First-principles data

## ordered ZnSe0.75Te0.25 [Pmm2, orthorhombic], sulfur substituting for tellurium (S_Te), site fraction 1/4
HSE06+D3(BJ) results
calculated widest DOS gap near the Fermi level EF: 2.443 eV
calculated ε(lowest unoccupied) − ε(highest occupied): 2.443 eV

## La3O3Sb [P-1, triclinic], germanium substituting for antimony (Ge_Sb), site fraction 1/4
HSE12s results
calculated ε(lowest unoccupied) − ε(highest occupied): 0.000 eV

## Ge6Mo2W [Fmmm, orthorhombic], (100) surface plane, thickness t = 9.3 Å
DFT-PBEsol results
work function Φ: 4.41 eV

## Ta4WRu [P4/mmm]
r²SCAN+SOC results
average DOS within approximately ±0.2 eV of the Fermi level: 0.476 states/eV per atom

## SrIrBN [P4/nmm], (100) surface, 5.6 Å film
r²SCAN+SOC results
average DOS within approximately ±0.2 eV of the Fermi level: 0.379 states/eV per atom

## Al3As3Ga4P4 [Imm2, orthorhombic], neutral phosphorus vacancy (V_P) (site 1 of 4), vs. pure elements, 28 atoms/cell
DFT (r2SCAN) results
E_form: 4.54 eV

## Ba2GeBi5 [I4mm]
DFT-PBEsol results
average DOS within approximately ±0.4 eV of the Fermi level: 0.513 states/eV per atom

## Pd2AuSn4 [R-3m]
rev-vdW-DF2 results
average DOS within approximately ±0.4 eV of the Fermi level: 0.353 states/eV per atom

## Ag2AlGaSTe3 [P1, triclinic]
hybrid DFT (HSE06) results
V/N: 28.2 Å3/atom

## In3Se4 [R-3m, rhombohedral]
rev-vdW-DF2 results
average DOS within approximately ±0.4 eV of the Fermi level: 0.182 states/eV per atom

## Al4HfNb2 [I4/mmm, tetragonal]
DFT (r2SCAN) results
V/N: 17.3 Å3/atom

## Co2PdSi2 [P4/mbm, tetragonal], (100) surface plane, thickness t = 6.6 Å
vdW-DF-C09 results
remark: doubtful: it includes the strain energy of another functional's geometry
surface energy per unit area: 2.81 J/m²

## Pt3Rh2 [I4/mmm, tetragonal], (001) surface plane, thickness t = 9.7 Å
PET-OMat-S (machine-learned potential) results
surface energy per unit area: 1.81 J/m²

## FeIr2Pt [I-4m2], (100) surface, 5.7 Å film
DFT-PBEsol results
work function Φ: 5.37 eV

## IrGe4 [P3121], Cd substituting for Ge (site 2 of 3), 1 in 24
PET-MAD-S 1.6 (machine-learned potential) results
substitution energy: 0.55 eV

## ordered Mg0.2Cd0.8O, thin film exposing the (001) face, thickness ≈ 9 Å, Hg substituted for the outermost Cd
vdW-DF3-opt1 results
average DOS within approximately ±0.2 eV of the Fermi level: 0.239 states/eV per atom

## MoO3Y [Pnma, orthorhombic], (100) surface plane, thickness t = 8.8 Å
DFT (r2SCAN) results
remark: not the ground state
mean nearest-neighbour distance: 2.076 angstrom
film thickness (nucleus to nucleus): 7.500 angstrom
minimum interatomic distance: 1.976 angstrom

## CuGaY2 [P4/mmm, tetragonal]
DFT (r2SCAN) results
V/N: 21.9 Å3/atom

## Al4MnPd3 [P4/mmm, tetragonal], (110) surface plane, thickness t = 4.2 Å
DFT-PBEsol results
average DOS within approximately ±0.2 eV of the Fermi level: 0.491 states/eV per atom
spin polarization around the Fermi energy: -11.57 %
maximum atom-resolved spin moment: 3.292 μ_B

## Ni7In3 [C2/m]
BLYP results
remark: doubtful: it includes the strain energy of another functional's geometry
formation energy: 0.13 eV atom⁻¹

## I2Mg2Se, tellurium substituting for selenium (Te_Se) in a sheet, site fraction 1/9
DFT-PBEsol results
electron affinity (EA): 3.57 eV

## Ca3Mg4Sc [P4/mmm, tetragonal], (110) surface plane, thickness t = 5.3 Å
DFT (r2SCAN) results
remark: doubtful
average DOS within approximately ±0.2 eV of the Fermi level: 0.989 states/eV per atom

## Cu2NiPt [I4/mmm, tetragonal], cobalt substituting for nickel (Co_Ni), site fraction 1/8
DFT-PBEsol results
average DOS within approximately ±0.4 eV of the Fermi level: 1.265 states/eV per atom
maximum atom-resolved spin moment: 1.828 μ_B

## Al3Pt4SiSr2 [C222, orthorhombic], nickel substituting for aluminum (Ni_Al) (4-fold site), site fraction 1/9
DFT-PBEsol results
remark: doubtful
substitution energy: 1.27 eV

## ordered ZnSe0.5Te0.5 [Pmm2, orthorhombic], neutral tellurium-on-zinc antisite (Te_Zn) (next to 4 Te), vs. pure elements, 24 atoms/cell
LAK results
remark: doubtful: it includes the strain energy of another functional's geometry
E_form: 4.00 eV

## CrSi2Ti2 [P4/mbm, tetragonal]
DFT-PBEsol results
average DOS within approximately ±0.4 eV of the Fermi level: 0.614 states/eV per atom
frequency of the highest optical mode at Γ in the computed cell: 498.2 cm-1

## Al6As7B [R3m, rhombohedral], neutral boron vacancy (V_B), 56-site supercell
hybrid DFT (HSE06) results
remark: doubtful: the k-mesh, or the interpolation on it, may be too coarse
calculated widest DOS gap near the Fermi level EF: 0.437 eV
calculated ε(lowest unoccupied) − ε(highest occupied): 0.118 eV

## Al2Pd, thin film exposing the (110) face, thickness ≈ 15 Å, Si substituted for the outermost Al
hybrid DFT (HSE06) results
work function Φ: 4.88 eV

## Sc8SeSi3Te4 [R-3m, rhombohedral], neutral scandium vacancy (V_Sc) (next to 1 Se, 2 Si and 3 Te), 32-site supercell
hybrid DFT (HSE06) results
average DOS within approximately ±0.4 eV of the Fermi level: 0.184 states/eV per atom

## ZnIn2GeO6 [R3], neutral He interstitial, 40-atom cell
r²SCAN+D3(BJ)+SOC results
calculated widest DOS gap near the Fermi level EF: 2.246 eV
calculated ε(lowest unoccupied) − ε(highest occupied): 2.246 eV

## Cl4HgK2 [C2/m, monoclinic], (001) surface plane, thickness t = 6.9 Å
DFT-PBEsol results
surface energy per unit area: 0.12 J/m²

## Mg2Sc2Ag3 [R-3m], (0001) surface, 14.2 Å film
r²SCAN+SOC results
work function Φ: 3.70 eV